Computed values

crystal	space group	case	functional	remark	top zone-centre optical mode [1/cm]
tetragonal MgHfGa2	P4/mmm, no. 123	-	PET-OMAD-S (machine-learned potential)	without LO-TO splitting	285
tetragonal CdMgPt2Al	I-4m2, no. 119	-	PBEsol	without LO-TO splitting	399
Sc2GeS	R-3m	-	PBEsol	without LO-TO splitting	304
In6Al2O	Fm-3m	-	HSE06	without LO-TO splitting	180
orthorhombic PtSiS	Pca21, no. 29	at a pressure of 10 GPa	r2SCAN	without LO-TO splitting	483
rhombohedral GaSF	R3m, no. 160	at a pressure of 6 GPa	HSE06+D3	without LO-TO splitting	648
cubic Ca6ZrSe8	Fm-3m, no. 225	-2.25% (001) biaxial strain, out-of-plane dimension fixed	r2SCAN	without LO-TO splitting	277
monoclinic ordered ZnS0.6Te0.4	C2, no. 5	uniaxial [010] strain of +3%, laterally clamped	r2SCAN	without LO-TO splitting	295
cubic HfTaF6	Fm-3m, no. 225	-	PBEsol	doubtful: a missing or small moment may come from starting with too little spin, or none; without LO-TO splitting	542
monoclinic Ag2CdSiSeTe3	Cm, no. 8	-1.2% biaxial strain parallel to (100)	HSE06	without LO-TO splitting	391
orthorhombic BaAsF	Cmcm, no. 63	-2% biaxial strain parallel to (001)	r2SCAN	without LO-TO splitting	260
tetragonal LaY2Cu	P4/mmm, no. 123	-	SevenNet-0 (machine-learned potential)	without LO-TO splitting	136
tetragonal TiMo5Pt2	P-4m2, no. 115	-	PBEsol	without LO-TO splitting	336
tetragonal MgInZr8Ag2	I4/mmm, no. 139	at the lattice parameters of MgInZr8Cu2	MACE-MPA-0 (machine-learned potential)	without LO-TO splitting	267
ScZrRhCu	F-43m	-	PET-OMAD-S (machine-learned potential)	without LO-TO splitting	232
rhombohedral HgCd4STe4	R3m, no. 160	-	PBEsol	without LO-TO splitting	263
rhombohedral NiGeO3	R3c, no. 161	-	PET-OMat-S (machine-learned potential)	not the ground state; without LO-TO splitting	679
CuAl2-type iron digermanide	-	-2.4% uniaxial strain parallel to [001]	PET-OMat-S (machine-learned potential)	without LO-TO splitting	311
monoclinic Cd2Zn2SeS3	C2, no. 5	-	PBEsol	without LO-TO splitting	311
rhombohedral Ba2BiSbO6	-	-2% biaxial strain parallel to (0001)	PBEsol	without LO-TO splitting	681
cubic ScRhZn4	F-43m, no. 216	-	PBEsol	without LO-TO splitting	349
orthorhombic AlSn3Cu2	Fmm2, no. 42	-2.4% uniaxial strain parallel to [010]	MACE-MPA-0 (machine-learned potential)	without LO-TO splitting	146
Au2In	I4/mcm	-	SevenNet-0 (machine-learned potential)	without LO-TO splitting	152
monoclinic IBr (iodine monobromide)	P21/c, no. 14	at the lattice parameters of ICl	rVV10	without LO-TO splitting	209